DFT results

heavily beryllium-doped InAs (F-43m, 1.1×10²¹ dopant atoms/cm³ on 6.25% of the indium sites), periodic array of neutral dopants, at the undoped r2SCAN+rVV10 lattice, no spin-orbit coupling by TASK on r²SCAN geometries (remark: not checked against measurements) -> rigid-band EV − EF of the undoped host at the same hole density 0.292 eV, Fermi-level DOS of the undoped crystal in the rigid-band approximation (RBA) at the same hole density p 6.1e+21 per eV per cm³
phosphorus-doped 2H-MoSe₂ (P63/mmc) at a doping level of 5.0×10²⁰ atoms/cm³ (1.56% Se-site substitution), bulk layered crystal, periodic array of neutral dopants, at the undoped r2SCAN+rVV10 lattice, no spin-orbit coupling by r²SCAN on r²SCAN+rVV10 geometries (remark: not checked against measurements; the sampled k-points may miss some valleys) -> penetration of the Fermi level into the valence band 0.178 eV, height of the conduction-band minimum (CBM) above the Fermi energy 1.115 eV
2H-WS2 (P63/mmc) with As on 1% of the S sites (3.7×10²⁰ cm⁻³), bulk layered crystal, periodic array of neutral dopants, at the undoped r2SCAN+rVV10 lattice, no spin-orbit coupling by LAK on r²SCAN+rVV10 geometries (remark: not checked against measurements) -> penetration of the Fermi level into the valence band 0.260 eV, height of the conduction-band minimum (CBM) above the Fermi energy 1.421 eV
4H-SiC (P63mc) with Al on 6.25% of the Si sites (3.0×10²¹ cm⁻³), periodic array of neutral dopants, site beside 4 C (hexagonal), at the undoped r2SCAN lattice, site symmetry 3m, no spin-orbit coupling by r2SCAN (remark: not checked against measurements; another form is close in energy, and other methods may prefer it) -> distance of EF below the VB edge (undoped host, equal number of holes, jellium countercharge) 0.331 eV
vanadium-doped 2H-MoS₂ (P63/mmc) at a doping level of 7.7×10²⁰ atoms/cm³ (4.17% Mo-site substitution), bulk layered crystal, periodic array of neutral dopants, at the undoped r2SCAN+rVV10 lattice, no spin-orbit coupling by HSE06 on r²SCAN+rVV10 geometries (remark: not checked against measurements) -> distance of EF below the VB edge (undoped host, equal number of holes, jellium countercharge) 0.426 eV
bulk SiGe (F-43m) in which 3.12% of the germanium sites are occupied by aluminum (impurity density 7.3×10²⁰ cm⁻³), ordered alloy, periodic array of neutral dopants, at the undoped r2SCAN lattice, no spin-orbit coupling by HSE06 on r²SCAN geometries (remark: not checked against measurements) -> penetration of the Fermi level into the valence band 0.283 eV, height of the conduction-band minimum (CBM) above the Fermi energy 1.304 eV
bulk SiGe (F-43m) in which 3.12% of the germanium sites are occupied by thallium (impurity density 7.3×10²⁰ cm⁻³), ordered alloy, periodic array of neutral dopants, at the undoped r2SCAN lattice, no spin-orbit coupling by TASK on r²SCAN geometries (remark: not checked against measurements) -> penetration of the Fermi level into the valence band 0.303 eV, height of the conduction-band minimum (CBM) above the Fermi energy 1.256 eV
Ge (Fd-3m) with Al on 0.781% of the Ge sites (3.4×10²⁰ cm⁻³), periodic array of neutral dopants, at the undoped r2SCAN lattice, no spin-orbit coupling, conduction band edge taken at L by r2SCAN (remark: not checked against measurements) -> rigid-band EV − EF of the undoped host at the same hole density 0.214 eV, Fermi-level DOS of the undoped crystal in the rigid-band approximation (RBA) at the same hole density p 2.6e+21 per eV per cm³
Si3Ge (P-4m2) with B on 1.56% of the Ge sites (1.9×10²⁰ cm⁻³), ordered alloy, periodic array of neutral dopants, at the undoped r2SCAN lattice, no spin-orbit coupling by LAK on r²SCAN geometries (remark: not checked against measurements) -> penetration of the Fermi level into the valence band 0.118 eV, height of the conduction-band minimum (CBM) above the Fermi energy 1.046 eV
bulk SiGe (F-43m) in which 0.926% of the silicon sites are occupied by boron (impurity density 2.2×10²⁰ cm⁻³), ordered alloy, periodic array of neutral dopants, at the undoped r2SCAN lattice, no spin-orbit coupling by LAK on r²SCAN geometries (remark: not checked against measurements) -> rigid-band EV − EF of the undoped host at the same hole density 0.134 eV, Fermi-level DOS of the undoped crystal in the rigid-band approximation (RBA) at the same hole density p 2.5e+21 per eV per cm³
P63mc 4H-SiC with 2.08% Al occupancy of the Si sublattice (1.0×10²¹ cm⁻³), periodic array of neutral dopants, site beside 4 C (hexagonal), at the undoped r2SCAN lattice, site symmetry 3m, no spin-orbit coupling by LAK on r²SCAN geometries (remark: not checked against measurements; another form is close in energy, and other methods may prefer it) -> penetration of the Fermi level into the valence band 0.147 eV, height of the conduction-band minimum (CBM) above the Fermi energy 3.144 eV
bulk SiGe (F-43m) in which 3.7% of the silicon sites are occupied by indium (impurity density 8.7×10²⁰ cm⁻³), ordered alloy, periodic array of neutral dopants, at the undoped r2SCAN lattice, no spin-orbit coupling by TASK on r²SCAN geometries (remark: not checked against measurements; the Fermi level is uncertain) -> penetration of the Fermi level into the valence band 0.353 eV, height of the conduction-band minimum (CBM) above the Fermi energy 1.257 eV